Computed values

The band of the Si-O stretch of O bonded to Hf and Si (mixed with the Hf-O stretch of O bonded to Hf and Si; motion of the slab's own bonds; one mode per cell) at the reacting site after the step O-HfCl3* + H2S → O-HfCl2(SH)* + HCl (earlier: HfCl4 binds at O-H and loses Cl as HCl) on Q³ α-cristobalite SiO₂(101) surface (4.9 SiOH nm⁻²) (cell covering 1.6 square nanometres) was studied in DFT-PBEsol (remark: the product may have lower forms), where its mean length of the stretching bonds equals 1.626 Å.

Within DFT-PBEsol, the band of the Si-N stretch of N bonded to two C and Si (mixed with the motion of the slab's own bonds; one mode per cell) at the reacting site after the step Si-H* + Hf(NEtMe)4 → Si-NEtMe* + HfH(NEtMe)3 on Si(100)-(2×1)-H phase with all dimers doubly occupied as H–Si–Si–H (cell covering 1.2 square nanometres) (remark: the product may have lower forms) is found to have a mean length of the stretching bonds of 1.737 Å.

Within DFT-PBEsol, the band of the antisymmetric Si-N stretch of NH bonded to two Si (one mode per cell) at the reacting site after the step N-H* + SiMe3(NMe2) → N-SiMe2(NMe2)* + CH4 on β-Si₃N₄(0001) with 6.0 NH₂/nm² and 6.0 NH/nm² (cell covering 1.5 square nanometres) (remark: the product may have lower forms) is found to have a mean length of the stretching bonds of 1.727 Å.